DFT results

compound  functional  contact coupling a of ¹³C at C1 [MHz]  nuclear memories per centre  Ramsey time T2* [µs]  Hahn-echo time T2 [ms]
NV⁻ center in diamond with one Si atom at a side site under (+1, +1, 0)% strain and with isotopic abundances of 0.7% ¹³C and 3.5% ²⁹Si  Ours   (PBE, 216 sites) and PyCCE  123  0.262  2.61  1.42
NV defect (q = −1) in 3C-SiC with one Sn atom in a back position, strain components of −0.7%, −0.7% and 0%, and isotopic fractions of 3% carbon-13 and 2.1% silicon-29  Ours   (PBE, 216 sites) and PyCCE  81.7  0.550  0.777  1.26